formula  space group  functional  remark  formation energy [eV per atom]  expt.
In1 N3 Sc1 Y1  #65  PBEsol  -  -1.22  -
HfZr3Si4  Pmmm  r2SCAN  -  -0.54  -
Bi2S3  C2/m  PBEsol+D3  doubtful: it includes the strain energy of another functional's geometry  -0.46  Bi2S3 (bismuthinite, Pnma): formation enthalpy = -0.2966 eV/atom
Ga1 Nb1 S2 Se2  #156  PBE+D3(BJ)  -  -0.58  -
sodium germanate  #36  LDA  doubtful: it includes the strain energy of another functional's geometry  -2.00  -
Al1 In1 N3 Sc1  #156  MS2  doubtful: it includes the strain energy of another functional's geometry  -0.95  -
C7 Si3  #160  PBEsol  -  0.35  -
As1 Br1 Cd1 Hg1  #160  PBE  -  -0.26  -